First-principles data

| formula | symmetry | system | theory | result |
|---|---|---|---|---|
| TiZr$_2$Si$_2$ | No. 127 | cell parameters taken from TiTa$_2$Si$_2$ | r2SCAN | electronic DOS in a window of about ±0.2 eV centered on the Fermi energy 0.844 states/eV per atom |
| RbNaH$_2$Cl$_4$ | No. 97 | - | PBEsol | V/N 22.8 Å³/atom |
| Pt$_8$SnGe | No. 12 | - | BEEF-vdW | E$_{form}$ -0.17 eV per atom |
| Sr2CaSe3 | P-3m1 | on the lattice of Sr2CaS3 | DD-RSH-CAM | computed energy gap 3.16 eV |